Computed values

Calculations on gaseous PH(NHMe)2 (name: bis(methylamino)phosphine) with ωB97M-V//ωB97X-D3(BJ) yield a N 2p share of the orbital emptied by vertical ionization of 84 %, a H 1s share of the orbital emptied by vertical ionization of 11 % and a root-mean-square radius of the orbital emptied by vertical ionization of 1.9 Å.
With ωB97M-V//ωB97X-D3(BJ), we obtain for gaseous SnCl3(NEtMe) (name: trichloro(ethylmethylamido)tin) a N 2p share of the orbital emptied by vertical ionization of 69 %, a H 1s share of the orbital emptied by vertical ionization of 17 %, a Cl 3p share of the orbital emptied by vertical ionization of 4 % and a root-mean-square radius of the orbital emptied by vertical ionization of 1.6 Å.
With ωB97M-V//ωB97X-D3(BJ), we obtain for gaseous InEt2(hmds) (name: (bis(trimethylsilyl)amido)diethylindium (INCA-1)) a N 2p share of the orbital emptied by vertical ionization of 62 %, a C 2p share of the orbital emptied by vertical ionization of 28 %, a C 2s share of the orbital emptied by vertical ionization of 4 % and a root-mean-square radius of the orbital emptied by vertical ionization of 2.1 Å.
Calculations on gaseous H2CN (name: methaniminyl radical) with ωB97M-V//ωB97X-D3(BJ) yield a N 2p share of the orbital emptied by vertical ionization of 78 %, a H 1s share of the orbital emptied by vertical ionization of 19 % and a root-mean-square radius of the orbital emptied by vertical ionization of 1.2 Å.
With ωB97M-V//ωB97X-D3(BJ), we obtain for gaseous GaH2(NiPr2) (name: (diisopropylamido)dihydridogallium) a N 2p share of the orbital emptied by vertical ionization of 70 %, a C 2p share of the orbital emptied by vertical ionization of 14 %, a Ga 4p share of the orbital emptied by vertical ionization of 8 % and a root-mean-square radius of the orbital emptied by vertical ionization of 1.6 Å.
Calculations on gaseous NHSiMe3 (name: trimethylsilylaminyl radical) with ωB97M-V//ωB97X-D3(BJ) yield a N 2p share of the orbital emptied by vertical ionization of 67 %, a C 2p share of the orbital emptied by vertical ionization of 19 %, a N 2s share of the orbital emptied by vertical ionization of 5 % and a root-mean-square radius of the orbital emptied by vertical ionization of 1.7 Å.
With ωB97M-V//ωB97X-D3(BJ), we obtain for gaseous BCl2(Me-amd) (name: dichloro(N,N'-dimethylacetamidinato)borane) a N 2p share of the orbital emptied by vertical ionization of 80 %, a H 1s share of the orbital emptied by vertical ionization of 10 %, a Cl 3p share of the orbital emptied by vertical ionization of 5 % and a root-mean-square radius of the orbital emptied by vertical ionization of 1.8 Å.
With ωB97M-V//ωB97X-D3(BJ), we obtain for gaseous Nb(NtBu)(OH)3 (name: (tert-butylimido)trihydroxoniobium) a N 2p share of the orbital emptied by vertical ionization of 56 %, a Nb 4d share of the orbital emptied by vertical ionization of 20 %, a C 2p share of the orbital emptied by vertical ionization of 12 %, a O 2p share of the orbital emptied by vertical ionization of 4 % and a root-mean-square radius of the orbital emptied by vertical ionization of 1.7 Å.
Calculations on gaseous SbH2(NMe2) (name: (dimethylamido)dihydridoantimony) with ωB97M-V//ωB97X-D3(BJ) yield a N 2p share of the orbital emptied by vertical ionization of 70 %, a H 1s share of the orbital emptied by vertical ionization of 22 % and a root-mean-square radius of the orbital emptied by vertical ionization of 1.6 Å.
Calculations on gaseous GeH3(NEt2) (name: (diethylamino)germane) with ωB97M-V//ωB97X-D3(BJ) yield a N 2p share of the orbital emptied by vertical ionization of 70 %, a H 1s share of the orbital emptied by vertical ionization of 17 %, a C 2p share of the orbital emptied by vertical ionization of 8 % and a root-mean-square radius of the orbital emptied by vertical ionization of 1.6 Å.
Calculations on gaseous Si(NEt2)2 (name: bis(diethylamido)silicon) with ωB97M-V//ωB97X-D3(BJ) yield a N 2p share of the orbital emptied by vertical ionization of 45 %, a Si 3s share of the orbital emptied by vertical ionization of 19 %, a Si 3p share of the orbital emptied by vertical ionization of 18 %, a C 2p share of the orbital emptied by vertical ionization of 7 %, a H 1s share of the orbital emptied by vertical ionization of 6 % and a root-mean-square radius of the orbital emptied by vertical ionization of 2.1 Å.
Calculations on gaseous Mg(NMe2)(OH) (name: (dimethylamido)(hydroxo)magnesium) with ωB97M-V//ωB97X-D3(BJ) yield a N 2p share of the orbital emptied by vertical ionization of 77 %, a H 1s share of the orbital emptied by vertical ionization of 19 % and a root-mean-square radius of the orbital emptied by vertical ionization of 1.5 Å.
With ωB97M-V//ωB97X-D3(BJ), we obtain for gaseous SnCl(NH2)3 (name: triamidochlorotin) a N 2p share of the orbital emptied by vertical ionization of 84 %, a Cl 3p share of the orbital emptied by vertical ionization of 10 % and a root-mean-square radius of the orbital emptied by vertical ionization of 1.6 Å.
With ωB97M-V//ωB97X-D3(BJ), we obtain for gaseous SiF4(NHMe2) (name: (dimethylamine)tetrafluorosilicon) a N 2p share of the orbital emptied by vertical ionization of 49 %, a F 2p share of the orbital emptied by vertical ionization of 19 %, a H 1s share of the orbital emptied by vertical ionization of 16 %, a C 2p share of the orbital emptied by vertical ionization of 10 % and a root-mean-square radius of the orbital emptied by vertical ionization of 1.7 Å.
With ωB97M-V//ωB97X-D3(BJ), we obtain for gaseous ZnH(NH2) (name: amidohydridozinc) a N 2p share of the orbital emptied by vertical ionization of 94 % and a root-mean-square radius of the orbital emptied by vertical ionization of 1.2 Å.
With ωB97M-V//ωB97X-D3(BJ), we obtain for gaseous SiMe3(NHSiMe3) (name: hexamethyldisilazane (HMDS)) a N 2p share of the orbital emptied by vertical ionization of 64 %, a C 2p share of the orbital emptied by vertical ionization of 27 % and a root-mean-square radius of the orbital emptied by vertical ionization of 1.9 Å.